{"formula": "Ta2O5(010) surface", "sg": "Pmmn", "case": "13.0 Å thick", "xc": "PBEsol", "mean nearest-neighbour (NN) spacing [angstrom]": 1.929, "film thickness measured between the outermost atomic centers [angstrom]": 11.01, "shortest interatomic distance [angstrom]": 1.880}
{"formula": "Ge2BiSbTe5(010) surface", "sg": "Cm", "case": "6.0 Å thick", "xc": "PBEsol", "mean nearest-neighbour (NN) spacing [angstrom]": 2.783, "film thickness measured between the outermost atomic centers [angstrom]": 3.547, "shortest interatomic distance [angstrom]": 2.703}
{"formula": "PdSb2", "sg": "C2/c", "case": "(001) surface, 9.0 Å film", "xc": "PBEsol", "mean nearest-neighbour (NN) spacing [angstrom]": 2.615, "film thickness measured between the outermost atomic centers [angstrom]": 7.391, "shortest interatomic distance [angstrom]": 2.544}
{"formula": "In2TeSe", "sg": "Cm", "case": "sheet, 2 layers", "xc": "r2SCAN+D3(BJ)", "mean nearest-neighbour (NN) spacing [angstrom]": 2.711, "thickness t measured between outermost atomic centres [angstrom]": 14.45, "average layer-to-layer distance [angstrom]": 8.733}